Calculated properties

LiPdCd (P3m1)
functional: DFT-r2SCAN
⟨V_Bader⟩(Li): 3.4 Å3
⟨V_Bader⟩(Pd): 23.1 Å3
⟨V_Bader⟩(Cd): 21.0 Å3

CuGd4LiO8 (Cmmm)
functional: DFT-r2SCAN
⟨V_Bader⟩(Li): 3.4 Å3
⟨V_Bader⟩(Gd): 14.2 Å3
⟨V_Bader⟩(Cu): 10.6 Å3
⟨V_Bader⟩(O): 13.3 Å3

Ti4VP6O24 (R-3)
functional: r2SCAN+U
⟨V_Bader⟩(Ti): 6.8 Å3
⟨V_Bader⟩(V): 12.0 Å3
⟨V_Bader⟩(P): 2.8 Å3
⟨V_Bader⟩(O): 15.7 Å3

CrNiBi2O6 (P21/c)
functional: r2SCAN+U
⟨V_Bader⟩(Bi): 15.8 Å3
⟨V_Bader⟩(Ni): 8.5 Å3
⟨V_Bader⟩(Cr): 7.1 Å3
⟨V_Bader⟩(O): 11.5 Å3

GaCdGd (P-62m)
functional: DFT-r2SCAN
⟨V_Bader⟩(Gd): 19.7 Å3
⟨V_Bader⟩(Cd): 23.4 Å3
⟨V_Bader⟩(Ga): 24.3 Å3

Cs2BH4 (P21/m)
functional: r2SCAN+rVV10
⟨V_Bader⟩(Cs): 62.4 Å3
⟨V_Bader⟩(B): 4.3 Å3
⟨V_Bader⟩(H): 12.9 Å3

Sn2AgPtBa (P4/nmm)
functional: DFT-r2SCAN
⟨V_Bader⟩(Ba): 26.5 Å3
⟨V_Bader⟩(Pt): 28.0 Å3
⟨V_Bader⟩(Ag): 23.9 Å3
⟨V_Bader⟩(Sn): 24.2 Å3

NiSnBr6 (P-31c)
functional: r2SCAN+U+rVV10
⟨V_Bader⟩(Ni): 11.1 Å3
⟨V_Bader⟩(Sn): 14.5 Å3
⟨V_Bader⟩(Br): 33.5 Å3

NpPtBa2O6 (C2/m)
functional: r2SCAN+U
⟨V_Bader⟩(Ba): 23.6 Å3
⟨V_Bader⟩(Pt): 19.9 Å3
⟨V_Bader⟩(Np): 14.1 Å3
⟨V_Bader⟩(O): 13.7 Å3

KNaLiBr3 (P21/m)
functional: r2SCAN+rVV10
⟨V_Bader⟩(K): 21.8 Å3
⟨V_Bader⟩(Na): 9.6 Å3
⟨V_Bader⟩(Li): 3.7 Å3
⟨V_Bader⟩(Br): 43.7 Å3

Ba2Zn5Si3 (P4mm)
functional: DFT-r2SCAN
⟨V_Bader⟩(Ba): 24.8 Å3
⟨V_Bader⟩(Zn): 17.7 Å3
⟨V_Bader⟩(Si): 23.0 Å3

RuHfSi2 (Immm)
functional: DFT-r2SCAN
⟨V_Bader⟩(Hf): 13.3 Å3
⟨V_Bader⟩(Ru): 17.0 Å3
⟨V_Bader⟩(Si): 14.9 Å3

IrRhGe2 (P21/m)
functional: DFT-r2SCAN
⟨V_Bader⟩(Rh): 16.6 Å3
⟨V_Bader⟩(Ir): 18.6 Å3
⟨V_Bader⟩(Ge): 13.2 Å3

RuCoAs6 (C2/m)
functional: DFT-r2SCAN
⟨V_Bader⟩(Co): 11.7 Å3
⟨V_Bader⟩(Ru): 16.9 Å3
⟨V_Bader⟩(As): 19.5 Å3

Ti4C2AsSe (P-6m2)
functional: DFT-r2SCAN
⟨V_Bader⟩(Ti): 9.0 Å3
⟨V_Bader⟩(C): 14.0 Å3
⟨V_Bader⟩(As): 21.4 Å3
⟨V_Bader⟩(Se): 21.3 Å3

PtSrSb2 (Cmcm)
functional: r2SCAN+rVV10
⟨V_Bader⟩(Sr): 20.3 Å3
⟨V_Bader⟩(Pt): 26.2 Å3
⟨V_Bader⟩(Sb): 29.8 Å3